## bare Ir(111), ordered monolayer of the carboxylic acid C12H25NO2 (R-COOH → RCOO* + ½ H2, R = 11-aminoundecyl), 4.49 molecules per nm², 2 per cell
optB88-vdW on rev-vdW-DF2 geometries results
remark: this kind of calculation missed its lab check; such changes were mostly too negative; noisy by about 0.05 eV
change in work function on coating: -2.30 eV

## pristine Al(111), ordered monolayer of the phosphonic acid C12H27O3P (R-PO(OH)2 → RPO3H* + ½ H2, R = dodecyl), 4.15 molecules per square nanometre, with 2 in the computational cell
BEEF-vdW on rev-vdW-DF2 geometries results
remark: this kind of calculation missed its lab check; such changes were mostly too negative; a thicker slab binds a little more weakly
change in work function on coating: -1.62 eV

## pristine Ru(10-10), ordered monolayer of the thiol C4H10S (R-SH → RS* + ½ H2, R = butyl), 4.36 molecules per square nanometre, with 1 in the computational cell
optB88-vdW on rev-vdW-DF2 geometries results
remark: this kind of calculation missed its lab check; such changes were mostly too negative; noisy by about 0.05 eV
change in work function on coating: -1.07 eV

## bare GaN(10-10) surface, ordered monolayer of the thiol C6H5F9S (R-SH → RS* + H*, R = 1H,1H,2H,2H-perfluorohexyl, H* on a surface anion), 3.04 molecules per square nanometre, with 1 in the computational cell
r2SCAN+rVV10 on rev-vdW-DF2 geometries results
remark: this kind of calculation missed its lab check; such changes were mostly too negative
change in work function on coating (the step in the vacuum level, with no band bending): 0.94 eV